Calculated properties

With DD-RSH-CAM, we obtain for a vacancy on the oxygen sublattice in Ca<sub>2</sub>ZrO<sub>4</sub> in #55 (site 4g at 0.23 0.04 0) (remark: further charges may be stable) a (+/2+) double donor level above the valence band of 4.21 eV, a (+/2+) double donor level below the conduction band of 2.74 eV, a (0/+) donor level above the valence band of 5.13 eV and a (0/+) donor level below the conduction band of 1.82 eV.
With HSE06, we obtain for lanthanum replacing lead in PZT 50/50 in #160 (site 3a at 0 0 0.5) (remark: further charges may be stable) a ZPL (h⁺ capture at q = 0) of 3.32 eV, an E<sub>rel</sub> (h⁺ capture at q = 0) of 0.70 eV, a mean phonon energy E<sub>ph</sub> for capture of a hole by the 0 charge state of 81 meV, a classical hole capture barrier from the configuration coordinate diagram (initial charge 0) of 2.44 eV, a luminescence peak if a centre of charge 0 captures a hole radiatively of 2.62 eV and an emission linewidth at room temperature for hole capture by the 0 charge state of 0.59 eV.
With r2SCAN+rVV10 with HSE06 band edges, we obtain for phosphorus replacing sulfur in anorpiment (arsenic trisulfide) in #2 (site 2i at 0.31 0.78 0.62, in the growth that favours it most) a defect formation energy E^f for a mid-gap Fermi level of 1.78 eV.
With r²SCAN, we obtain for the (10-110) surface of MgTiN2 in R-3m (ending in N over MgTi, from the bulk band edges) a VBM depth below vacuum of 4.3 eV.
With r2SCAN with HSE06 band edges, we obtain for aluminum replacing silicon in Ba<sub>3</sub>Si<sub>2</sub>B<sub>6</sub>O<sub>16</sub> in #2 (in the growth that favours it most) (remark: further charges may be stable) a defect formation energy E^f for a mid-gap Fermi level of -1.00 eV.
With r2SCAN+rVV10 with HSE06 band edges, we obtain for a vacancy on the cadmium sublattice in CdZnTe<sub>2</sub> in #115 a (2−/−) double acceptor level above the valence band of 0.58 eV and a (2−/−) double acceptor level below the conduction band of 1.24 eV.
With r2SCAN+U, we obtain for a (100)-oriented surface of Tl<sub>4</sub>SrMn<sub>3</sub>F<sub>12</sub> in #229 (terminated by a half-occupied layer of Tl<sub>4</sub>F<sub>2</sub>, with F beneath) a surface energy per unit area of 0.3 J m⁻².
With r²SCAN, we obtain for a (10-11)-oriented surface of SrCa<sub>2</sub>LaAu<sub>4</sub> in #166 (Sr-terminated, with Au beneath and, on the other side, Au-terminated, with Ca, Au and La beneath) an average surface formation energy of 0.81 J m⁻² and an average tensile surface stress (τ<sub>11</sub> + τ<sub>22</sub>)/2 of 0.4 N/m.
With HSE06, we obtain for C10H12CoNO7P in P-1, no. 2 a calculated monolayer band gap of 3.01 eV.
With r²SCAN, we obtain for a (101)-oriented surface of SrCuTeF in #129 (Sr-terminated, with CuF beneath) an E − E<sub>VBM</sub> of occupied surface states of 0.19 eV, an E<sub>CBM</sub> − E<sub>SS</sub> (lowest unoccupied surface state) of 0.45 eV and a mean tensile surface stress (τ<sub>11</sub> + τ<sub>22</sub>)/2 of 0.0 N/m.
Calculations on a nitrogen–silicon defect pair (N<sub>O</sub>–Si<sub>Al</sub>) in rhombohedral perovskite lanthanum aluminate with r²SCAN (remark: N_O–Si_Al(+5) may not be converged) yield a (4+/5+) transition level above the valence band of -0.51 eV.
Calculations on a neutral vacancy on the cadmium sublattice in Hg<sub>4</sub>CdTe<sub>5</sub> in #156 (site 1b at 1/3 2/3 0.1, Cd-rich) with r2SCAN+rVV10 yield an unrelaxed defect formation energy of 2.83 eV.
With HSE06, we obtain for interstitial hydrogen in brannerite-type magnesium metavanadate a (0/+) donor level above the valence band of 2.31 eV and a (0/+) donor level below the conduction band of 1.85 eV.
Calculations on a neutral vacancy on the oxygen sublattice in double perovskite barium indium tantalate (O-rich) with r²SCAN yield a formation energy E<sub>f</sub> of 5.2 eV.
With r2SCAN+rVV10, we obtain for a (100)-oriented surface of Sr<sub>2</sub>BiInSe<sub>5</sub> in #36 (Sr<sub>2</sub>BiInSe<sub>5</sub>-terminated, with Sr<sub>2</sub>BiInSe<sub>5</sub> beneath) a mean tensile surface stress (τ<sub>11</sub> + τ<sub>22</sub>)/2 of 0.1 N/m.
With r2SCAN with HSE06 band edges, we obtain for Ta vacancy in Ta9VO25 in I-4 (site 8g at 0.12 0.68 1.0, in the growth that favours it most) (remark: further charges may be stable) a charge-state +3 formation energy (E<sub>F</sub> at the VB maximum) of 3.11 eV, a charge-state +2 formation energy (E<sub>F</sub> at the VB maximum) of 3.86 eV, a charge-state +1 formation energy (E<sub>F</sub> at the VB maximum) of 5.46 eV, a charge-state 0 formation energy (E<sub>F</sub> at the VB maximum) of 6.68 eV, a charge-state -1 formation energy (E<sub>F</sub> at the VB maximum) of 7.89 eV and a charge-state -2 formation energy (E<sub>F</sub> at the VB maximum) of 10.76 eV.
With r2SCAN+rVV10 with HSE06 band edges, we obtain for sulfur replacing oxygen in C<sub>17</sub>H<sub>17</sub>NO<sub>4</sub>Zn in #5 (site 4c at 0.21 0.33 0.33, in equilibrium with the phases into which the crystal would decompose) a charge-state +1 formation energy (E<sub>F</sub> at the VB maximum) of 1.79 eV, a charge-state 0 formation energy (E<sub>F</sub> at the VB maximum) of 1.38 eV and a charge-state -1 formation energy (E<sub>F</sub> at the VB maximum) of 6.83 eV.
With r2SCAN+U, we obtain for a (011)-oriented surface of Sr<sub>2</sub>InWO<sub>6</sub> in #14 (terminated by a half-occupied layer of In, with O beneath, from the bulk band edges) a conduction band minimum below the vacuum level of 2.1 eV.
With HSE06, we obtain for a germanium–silicon divacancy (V<sub>Ge</sub>–V<sub>Si</sub>) in zinc-blende SiGe in #216 (an ordered alloy) (remark: v_Ge–v_Si can rearrange into a lower defect; v_Ge(0) can rearrange into a lower defect) an E<sub>bind</sub> for (V<sub>Ge</sub>-V<sub>Si</sub>)<sup>+</sup> from V<sub>Ge</sub><sup>0</sup> + V<sub>Si</sub><sup>+</sup> (> 0 is attractive) of 1.90 eV and an E<sub>bind</sub> for (V<sub>Ge</sub>-V<sub>Si</sub>)<sup>-</sup> from V<sub>Ge</sub><sup>0</sup> + V<sub>Si</sub><sup>-</sup> (> 0 is attractive) of 1.94 eV.
Calculations on a (001)-oriented surface of YPtGa in #62 (Y-terminated, with Pt beneath) with r²SCAN yield a surface energy per unit area of 1.6 J m⁻².
With r2SCAN+rVV10 with HSE06 band edges, we obtain for Mg(Dy) in DyPSe3S in P-1, No. 2 (under the most favorable growth conditions for the defect) (remark: further charges may be stable) a charge-state +3 formation energy (E<sub>F</sub> at the VB maximum) of 1.25 eV, a charge-state 0 formation energy (E<sub>F</sub> at the VB maximum) of 1.10 eV and a charge-state -1 formation energy (E<sub>F</sub> at the VB maximum) of 1.96 eV.
Calculations on H<sub>i</sub> diffusion in wurtzite beryllium oxide (q=-1) with HSE06 (remark: this method missed its lab check) yield a migration energy within the (0 0 1) plane of 1.32 eV.
With r2SCAN+rVV10, we obtain for Ta3SeBr6Cl in P3m1 an E<sub>exfol</sub> of 16.3 meV Å⁻², a layer exfoliation energy (ΔE<sub>exf</sub>) of 64 meV/atom, an electrostatic potential step across the monolayer of 0.75 eV, a vertical distance between the top and bottom atoms of a layer of 3.62 Å and a single-layer strain on separation from the parent crystal of 0.0 %.
With r2SCAN with HSE06 band edges, we obtain for interstitial hydrogen in Ag<sub>2</sub>BiO<sub>3</sub> in #34 (in equilibrium with the phases into which the crystal would decompose) a charge-state +1 formation energy (E<sub>F</sub> at the VB maximum) of -0.19 eV.